Calculated properties

5-layer stack of WS2 in AbA BaB AcA CaC AcA stacking, site letters run upward through the stack, cations lowercase and anions uppercase by r²SCAN+rVV10 (remark: not checked against measurements) => conduction band edge at a fraction 0.53 of the path from Γ to K with respect to the vacuum level above the slab -4.110 eV, CBM weight on layer 1 from the bottom 16 %, CBM weight on layer 2 from the bottom 33 %, CBM weight on layer 3 from the bottom 26 %, CBM weight on layer 4 from the bottom 19 %, CBM weight on layer 5 from the bottom 6 %
5-layer stack of WSe2 in AbA BcB AbA BcB CaC stacking, site letters run upward through the stack, cations lowercase and anions uppercase by rev-vdW-DF2 with spin-orbit coupling (remark: not checked against measurements) => conduction band edge at a fraction 0.56 of the path from Γ to K with respect to the vacuum level above the slab -4.196 eV, CBM weight on layer 1 from the bottom 11 %, CBM weight on layer 2 from the bottom 23 %, CBM weight on layer 3 from the bottom 40 %, CBM weight on layer 4 from the bottom 21 %, CBM weight on layer 5 from the bottom 5 %
a 5-layer stack of MoS2 in AbA CaC AcA CbC BcB stacking, sites lettered from the bottom, anions in capitals by rev-vdW-DF2 with spin-orbit coupling (remark: not checked against measurements) => conduction band edge at a fraction 0.53 of the path from Γ to K with respect to the vacuum level above the slab -4.643 eV, CBM weight on layer 1 from the bottom 6 %, CBM weight on layer 2 from the bottom 26 %, CBM weight on layer 3 from the bottom 43 %, CBM weight on layer 4 from the bottom 20 %, CBM weight on layer 5 from the bottom 6 %
5-layer stack of BN in Ab Ba Ac Ca Ac stacking, site letters run upward through the stack, cations lowercase and anions uppercase by rev-vdW-DF2 with spin-orbit coupling (remark: not checked against measurements) => M-point conduction-band minimum (CBM) measured from the upper-surface vacuum level -1.802 eV, CBM weight on layer 1 from the bottom 2 %, CBM weight on layer 2 from the bottom 13 %, CBM weight on layer 3 from the bottom 32 %, CBM weight on layer 4 from the bottom 41 %, CBM weight on layer 5 from the bottom 12 %